DFT results

At the DFT-PBEsol level, Zn4HfZr3O12 (No. 146) shows a hole effective mass m_h* harmonically averaged over directions of 2.815 m_0 and an energy of mixing ΔE_mix (reference states: ZnZrO3 and ZnHfO3, both in space group R3c) of 0.362 meV per atom.

According to DFT-PBE, a two-dimensional (2D) nanosheet of Pb2SO has a hole effective mass m_h* harmonically averaged over directions of 0.461 m_0.

At the PBE+D3(BJ) level, a two-dimensional (2D) nanosheet of In2SeS (No. 160) (1 layer thick) (remark: doubtful) shows a hole effective mass m_h* harmonically averaged over directions of 3.849 m_0.

At the DFT (LDA) level, LaScYSbO6 (No. 146) shows a hole effective mass m_h* harmonically averaged over directions of 4.140 m_0.

According to DFT (LDA), a two-dimensional (2D) nanosheet of ZrSnSSe3 (No. 8) (1 layer thick) has a hole effective mass m_h* harmonically averaged over directions of 0.276 m_0.

According to PBE+D3(BJ), a two-dimensional (2D) nanosheet of rhombohedral tungsten(IV) sulfide (3 ML) has a hole effective mass m_h* harmonically averaged over directions of 0.688 m_0.

According to DFT-PBEsol, LuInAl2O6 (R3) has a hole effective mass m_h* harmonically averaged over directions of 2.148 m_0 and an energy of mixing ΔE_mix (reference states: LuAlO3 and InAlO3, both in space group R3c) of 12.76 meV per atom.

According to DFT (LDA), WMo3Te6S2 (Pm) has a hole effective mass m_h* harmonically averaged over directions of 1.778 m_0.

At the r²SCAN+rVV10 level, WMo3TeS4Se3 (No. 6) shows a hole effective mass m_h* harmonically averaged over directions of 0.940 m_0 and an energy of mixing ΔE_mix (reference states: WMo3S5Se3 and WMo3Te5Se3, both in space group Pm) of 1.284 meV per atom.

At the DFT (r2SCAN) level, PbCdTeSO6 (No. 6) shows a hole effective mass m_h* harmonically averaged over directions of 1.217 m_0.

At the RPBE+D3 level, Cu2InAlO4 (No. 166) (remark: doubtful) shows a hole effective mass m_h* harmonically averaged over directions of 2.232 m_0.

According to rVV10, a two-dimensional (2D) nanosheet of rhombohedral boron nitride (1 layer thick) has a hole effective mass m_h* harmonically averaged over directions of 0.653 m_0.

At the revPBE+D3(BJ) level, a sheet of 2H-SnS2 (P-3m1) (4 layers) (remark: doubtful: differences from other cells or methods may come from unequal k-meshes, smearings or other settings) shows a hole effective mass m_h* harmonically averaged over directions of 1.214 m_0.

According to DFT-PBE, NaLiTa2O6 (No. 146) has a hole effective mass m_h* harmonically averaged over directions of 2.417 m_0.

According to TPSS, PbMg2IBr5 (Pm) has a hole effective mass m_h* harmonically averaged over directions of 1.809 m_0.

At the DFT-PBEsol level, Zn6S2Se3Te (Pm) shows a hole effective mass m_h* harmonically averaged over directions of 0.260 m_0.

At the DFT (r2SCAN) level, a two-dimensional (2D) nanosheet of W2Se3Te shows a hole effective mass m_h* harmonically averaged over directions of 0.432 m_0.

At the DFT (r2SCAN) level, CaTiO3 (calcium titanium trioxide) (No. 148) (remark: doubtful) shows a hole effective mass m_h* harmonically averaged over directions of 2.091 m_0.

At the DFT-PBEsol level, Ga2Al2BiAs3 (No. 42) shows a hole effective mass m_h* harmonically averaged over directions of 0.069 m_0 and an energy of mixing ΔE_mix (reference states: GaAlBi2 and GaAlAs2, both in space group P-4m2) of 31.19 meV per atom.

According to DFT (LDA), BeAgGaS3 (No. 2) has a hole effective mass m_h* harmonically averaged over directions of 1.329 m_0, a modulus of rigidity (Hill average) of 21.50 GPa, an E_VRH of 57.89 GPa, a ν (Hill average) of 0.346 and a longitudinal sound velocity v_l (polycrystalline) of 4.690 km/s.

According to revPBE, Cs4Te5Se (No. 8) has a hole effective mass m_h* harmonically averaged over directions of 1.985 m_0.

According to rev-vdW-DF2, a two-dimensional (2D) nanosheet of HfZrTiS6 (No. 146) (2 ML) has a hole effective mass m_h* harmonically averaged over directions of 0.224 m_0.

At the DFT-PBEsol level, Li4SrN2 (No. 141) shows a hole effective mass m_h* harmonically averaged over directions of 4.307 m_0.

According to vdW-DF2, a sheet of Cu2SO4 (Fddd) (2 layers) has a hole effective mass m_h* harmonically averaged over directions of 2.526 m_0.

At the DFT-PBE level, TiSiO4 (titanium orthosilicate) (No. 109) shows a hole effective mass m_h* harmonically averaged over directions of 1.657 m_0.

At the DFT (r2SCAN) level, Al3In3Ga2P6As2 (No. 1) shows a hole effective mass m_h* harmonically averaged over directions of 0.317 m_0 and an energy of mixing ΔE_mix (reference states: In3GaP3As and Al3GaP3As, both in space group Cm) of 3.840 meV per atom.

At the DFT-PBE level, Na2HfWO6 (No. 148) (remark: doubtful) shows a hole effective mass m_h* harmonically averaged over directions of 4.610 m_0.

According to DFT (LDA), BaSrZrTiO6 (No. 216) (remark: doubtful) has a hole effective mass m_h* harmonically averaged over directions of 1.144 m_0.

According to DFT (r2SCAN), Janus SnSSe (No. 156) has a hole effective mass m_h* harmonically averaged over directions of 0.692 m_0.

According to DFT-PBEsol, Sr2HfZrO6 (I4/m) has a hole effective mass m_h* harmonically averaged over directions of 2.279 m_0.

According to DFT (LDA), 1T-HfS2 (P-3m1) has a hole effective mass m_h* harmonically averaged over directions of 0.622 m_0.

According to DFT-PBEsol, SnGeSeTe (No. 160) (remark: doubtful: the gap is so narrow that the bands may be inverted) has a hole effective mass m_h* harmonically averaged over directions of 0.239 m_0.